We ran RPBE on diffusion of the Cu vacancy along the coincidence interface of Al-terminated θ-CuAl2(001) with Ti(0001) (CSL-type match of 3:15 surface cells, in-plane rotation 15°, Ti strain 0.1% and -3.6%) (remark: the same calculation in r2SCAN missed its lab check; an idealized interface; metastable, as the host can rebuild around the defect; not relaxed in its magnetic state; the interface was relaxed in a higher electronic state) and found that its E_seg relative to the same defect in bulk CuAl2 (negative = bound) is -0.31 eV.
When diffusion of the interstitial O along the (101)[010] symmetric tilt grain boundary in θ-CuAl2 is calculated with DFT-r2SCAN (remark: not checked against measurements; a lower structure of the clean boundary exists), the E_seg relative to the same defect in bulk CuAl2 (negative = bound) is -0.54 eV.